When non-polar orthorhombic (Pbcn) HfO2 with Sc on 6.25% of the cation sites and W on 3.12% of the cation sites (stress-free, one quasi-random Hf29Sc2WO64 cell) is calculated with r2SCAN+rVV10, the effective coordination number of O is 2.9 and the mean bond distance of O to its bonded neighbours is 2.070 Å.

When an In atom (bonded to 6 O; 3.61 Å from the defect) at an O vacancy (charge +2; the missing O was bonded to 1 In and 3 Zn; nearest metals Zn at 1.6 Å, Zn at 2.2 Å, Zn at 2.2 Å, In at 3.2 Å and In at 3.3 Å) in amorphous indium-zinc oxide (1:2 In:Zn) is calculated with r2SCAN (remark: not checked against measurements; a learned potential made the glass; includes a lasting rearrangement of the glass; without the cell's charged background, about 0.2 eV higher per unit of positive charge; with the core hole its sign may differ), the In 1s binding energy shift without final-state effects, relative to the In average in the defect-free film is -0.26 eV and the initial-state In 1s core-level binding energy shift relative to the same atom in the defect-free structure is -0.06 eV.

We ran ωB97M-V//r2SCAN+rVV10 on the reaction GaH* + 2 F* → Ga vacancy + GaHF2(g) at a top Ga atom (originally bonded to 5 F) on five-coordinate site of GaF₃(011̄2) (cell area 2.01 nm²) (remark: not checked against measurements; a state may be metastable) and found that its E_des of the etch product is 3.47 eV.

When the gas-phase dissociative ionization e⁻ + Hdmae → NMe2⁺ (rearranged) + CH2CH2OH + 2 e⁻ (parent molecule: 2-dimethylaminoethanol) is calculated with CCSD(T)//ωB97X-D3(BJ), the thermodynamic threshold energy at 0 K is 9.18 eV.

We ran r2SCAN on the Al(La)–Zr(La) center in hexagonal La₂O₃ (charge -1, C1 symmetry, local vibrational mode: the highest of 4 found about its light atoms, mainly a stretch of O-Al) (remark: its lab check passed, but had no case like this) and found that its Δω_harm (¹⁶O → ¹⁸O at an O site 1.77 Å from the defect Al) is -20.8 1/cm.

When the etch step (*Ge)2(*GeH)Ge(OH) + HF(g) → (*Ge)(*GeH)GeF(OH) + *GeH (HF breaking the Ge-Ge back bond) on Ge(100)-2×1 with the dangling bond of every dimer atom saturated by one H (in-plane cell area of 1.28 nm²) is calculated with HSE06-D3(BJ)//r2SCAN+rVV10 (remark: r2SCAN+rVV10 missed its lab check on barriers), the intrinsic activation barrier (referenced to the adsorbed reactants) is 1.98 eV, the barrier height relative to the separated reactants is 1.38 eV and the reverse barrier is 1.15 eV.

We ran HSE06 on the N(O)–Ti(Mg) center in cubic MgO (space group Fm3̄m) (charge 0, spin 1/2, about C4v symmetry, nucleus: O with 5 Mg at 2.12 to 2.14 Å and 1 Ti at 2.20 Å, 2.2 Å from the atom with the most spin) and found that its smallest-magnitude principal value of the ¹⁷O hyperfine tensor is 0.57 MHz, its oxygen-17 hyperfine interaction tensor eigenvalue with the middle absolute value is 0.57 MHz, its ¹⁷O HFC principal value A_ii (greatest in magnitude) is -0.85 MHz and its core spin-polarisation contribution to A_iso(¹⁷O) is -0.61 MHz.

When Ca on Al's site next to Zr on Al's site in wurtzite AlN (space group P63mc) (charge +1, spin 1/2, about C1 symmetry, nucleus: Al with 4 N at 1.85 to 1.90 Å, 1.9 Å from the atom with the most spin, the lower in isotropic coupling's size of 2 such) is calculated with PBEsol on HSE06 geometries, the ²⁷Al quadrupolar coupling constant is 4.61 MHz and the net unpaired spin inside the atomic Voronoi polyhedron is -0.002 electrons.

We ran r2SCAN+rVV10 on a freestanding Hf₀.₅Zr₀.₅O₂ membrane with (101) faces and 3 cation layers, derived from the monoclinic P21/c polymorph (alternating Hf and Zr planes, bare surfaces) (remark: not checked against measurements; the film left that phase as it relaxed, and what it became depends on the search) and found that its half the slab's total excess 2D stress along the 5.21 Å lattice vector (tensile positive) is 1.82 N/m, its excess in-plane normal force per unit width per face perpendicular to the 5.21 Å cell edge (positive in tension) is 1.76 N/m and its absolute off-diagonal in-plane component of the excess stress tensor per face, with one axis along the 5.21 Å cell edge is 4.39 N/m.

When the band of the antisymmetric N-C stretch of CH3 bonded to N (mixed with the rock of CH3 bonded to N; the lower in wavenumber of 2 such; one mode per cell) at the reacting site after the step SiMe3(NMe2) → SiMe3* + NMe2* on clean Rh(111) (simulation cell of 1.0 nm²) is calculated with rev-vdW-DF2 (remark: not checked against measurements; the product may have lower forms), the IR intensity per cell from the dynamic dipole normal to the surface is 0.0 km/mol.

When an extra Co atom in amorphous AlN (mean over cells' lowest sites) is calculated with PBEsol on r2SCAN geometries (remark: not checked against measurements; a learned potential made the glass), the E(2+/1+) - E_VBM is 0.40 eV and the E(1+/0) - E_VBM is 1.05 eV.

When cubic AlAs (space group F4̄3m) (shear plane (001), shear direction [100], remaining stresses zero) is calculated with r2SCAN (remark: on a k-mesh that may miss the band edges), the calculated band gap at 17.5% shear strain is 0.06 eV, the calculated band gap at 21% shear strain is 0.00 eV, the calculated band gap at 24.5% shear strain is 0.00 eV, the calculated band gap at 28% shear strain is 0.00 eV, the calculated band gap at 31.5% shear strain is 0.00 eV and the calculated band gap at 35% shear strain is 0.00 eV.

We ran PBEsol on the open ledge along [112̄] on the (111) surface terminated by the N layer of cubic TiN (space group Fm3̄m) (unreconstructed single-layer step, (7 11 9) vicinal, 13.4 Å terraces, second-lowest-energy PBEsol edge termination at midway chemical potentials, least-coordinated atom N with 2 neighbours, stoichiometric) (remark: such dipoles came out smaller than the few measured ones) and found that its step-induced dipole moment μ per edge repeat (μ > 0 lowers the work function) is 0.771 D.

When V_O + 2 H near the a-HfO₂/a-SiO₂ interface (5.5 Å into the a-HfO₂ from interface 1) is calculated with HSE06 (remark: one site in one model; the passivant doesn't stay bonded at the defect), the net spin moment of the cell at charge +3 is 1 Bohr magnetons and the max. Hirshfeld spin per atom (Hf, q = +3) is 0.35 Bohr magnetons.

We ran rev-vdW-DF2 on the ALD surface step HCOOH* + I* → HCOO* + HI* on Mo(110) with 5.3 nm⁻² of preadsorbed I (A = 1.12 nm²) (remark: not checked against measurements; the layer rearranges into a higher form than its reference, and a lower one may exist) and found that its reaction energy with each species adsorbed separately is 0.69 eV.

We ran PBEsol on the band of the O-H stretch of OH bonded to Hf (the 2nd highest in wavenumber of 3 such; one mode per cell) at the reacting site before the step Hf-O-H* + ZnEt2 → Hf-O-ZnEt* + C2H6 (earlier: HfCl4 binds at O-H and loses Cl as HCl, then H2O replaces the grafted group's Cl with OH, releasing HCl (three times)) on α-cristobalite SiO2(101) with 4.9 single silanols per nm² (1.6 nm² cell) (remark: not checked against measurements) and found that its IR intensity per cell from the dynamic dipole normal to the surface is 0.9 km/mol.